DFT results

Within r2SCAN+D3(BJ), a sheet of 1T-SnSe2 [P-3m1] (1 layer) is found to have an E_vac − E_CBM of 5.21 eV. Experimentally, SnSe2 (P-3m1) has an electron affinity of 5.18 eV (n-type). Within r2SCAN+D3(BJ), an ultrathin sheet of Ga4Se3S [Cm, monoclinic] (1 layer) (remark: doubtful) is found to have an E_vac − E_CBM of 3.55 eV. Within optB88-vdW, a sheet of Hf2ZrS6 [C2/m] (2 layers) is found to have an E_vac − E_CBM of 5.63 eV. Within DFT-PBEsol, the (001) surface of diamond cubic Si [Fd-3m] (9.5 Å film, hydrogen-capped) is found to have an E_vac − E_CBM of 3.88 eV. Within r2SCAN+D3(BJ), the (010) surface of La3LuO6 [Cm] (5.8 Å film) (remark: doubtful: the cell's symmetry or starting geometry may have kept it from a lower structure) is found to have an E_vac − E_CBM of 1.01 eV. the Hg2SSe(11-20) surface [P3m1, trigonal] (8.5 Å film) was studied in PW91, where its E_vac − E_CBM equals 4.51 eV. Within DFT (LDA), the In2AlSb3(11-20) surface [P3m1, trigonal] (4.5 Å film) is found to have an E_vac − E_CBM of 3.94 eV. Within r2SCAN+D3(BJ)-ATM, the (111) surface of CdH2 [Fm-3m] (8.8 Å film) is found to have an E_vac − E_CBM of 4.51 eV. A sheet of Sb4Se3Te3 was studied in DFT (LDA) (remark: doubtful), where its E_vac − E_CBM equals 4.69 eV. the KC(1 0 0) surface [Immm, orthorhombic] (7.0 Å film) was studied in HSE03, where its E_vac − E_CBM equals 1.01 eV. Within r2SCAN+rVV10, an ultrathin sheet of Ti3SnS8 [P-3m1, trigonal] (1 layer) is found to have an E_vac − E_CBM of 6.33 eV. the PbCl2-type ThS2(0 0 1) surface [Pnma, orthorhombic] (8.6 Å film) was studied in r2SCAN+D3(BJ), where its E_vac − E_CBM equals 3.68 eV.